Within vdW-DF-C09, K2OsBr6 (C2/m) is found to have a total magnetic moment per atom of 0.22 μB per atom.
Within DFT-PBEsol, a neutral F interstitial in VNb4O12 (P1) (34-atom cell) is found to have a total spin magnetic moment of the cell of 1 μ_B and a highest spin moment of any atom of 0.655 μ_B.
CdIn11Ga4As12Sb4 (Cm, No. 8) was studied in DFT (r2SCAN), where its length of lattice vector a equals 15.07 Å, its length of lattice vector b equals 17.01 Å and its c equals 8.686 Å.
Mn4Fe3RuNi4Ga4 (P-43m) was studied in DFT-PBEsol, where its V/N equals 11.7 Å^3/atom.